Si2N2O [Cmc21], vacancy of Si, charge -1, spin 1/2, about C1 symmetry, nucleus: Si with 1 O at 1.63 Å and 3 N at 1.72 to 1.73 Å, 3.7 Å from the atom with the most spin
functional: DFT-HSE06
remark: this charge is never the stable one; the isotropic part lacks core polarization
eigenvalue of A(²⁹Si) closest to zero: 1.13 MHz
intermediate-magnitude principal value of the ²⁹Si hyperfine tensor: 1.59 MHz
²⁹Si HF tensor principal value Aii (largest in magnitude): 2.06 MHz

alpha-quartz SiO₂, F–Ge defect pair (Fᵢ–Ge_Si), charge 0, spin 1/2, about C1 symmetry, nucleus: Si with 4 O at 1.60 to 1.67 Å, 1.67 Å from the atom with the most spin
functional: DFT-HSE06
remark: HSE06, which gave the structure, may spread the hole too far; the isotropic part lacks core polarization
eigenvalue of A(²⁹Si) closest to zero: 24.6 MHz
intermediate-magnitude principal value of the ²⁹Si hyperfine tensor: 26.5 MHz
²⁹Si HF tensor principal value Aii (largest in magnitude): 27.0 MHz

3C-SiC [F-43m], O on C's site next to a vacancy of Si, 3C polytype, charge +1, spin 3/2, about C3v symmetry, nucleus: Si with 4 C at 1.84 to 1.89 Å, 1.84 Å from the atom with the most spin, mean of 6 alike
functional: DFT-HSE06
remark: a state with opposed spins is lower; not HSE06's ground state; the isotropic part lacks core polarization
eigenvalue of A(²⁹Si) closest to zero: 10.7 MHz
intermediate-magnitude principal value of the ²⁹Si hyperfine tensor: 10.9 MHz
²⁹Si HF tensor principal value Aii (largest in magnitude): 11.4 MHz

Si, C–Pt defect pair (Cᵢ–Pt_Si), charge +1, spin 1/2, about Cs symmetry, nucleus: Si with 1 C at 1.84 Å, 3 Si at 2.33 to 2.44 Å and 1 Pt at 2.68 Å, 1.84 Å from the atom with the most spin
functional: DFT-HSE06
remark: the isotropic part lacks core polarization
eigenvalue of A(²⁹Si) closest to zero: 29.2 MHz
intermediate-magnitude principal value of the ²⁹Si hyperfine tensor: 30.1 MHz
²⁹Si HF tensor principal value Aii (largest in magnitude): 31.6 MHz

beta-Si3N4 [P63/m], Y on Si's site, charge -2, spin 1/2, about Cs symmetry, nucleus: Si with 4 N at 1.62 to 1.76 Å, 3.07 Å from the atom with the most spin, mean of 2 alike
functional: DFT-HSE06
remark: this charge is never the stable one; the isotropic part lacks core polarization
eigenvalue of A(²⁹Si) closest to zero: -56.5 MHz
intermediate-magnitude principal value of the ²⁹Si hyperfine tensor: -56.6 MHz
²⁹Si HF tensor principal value Aii (largest in magnitude): -64.3 MHz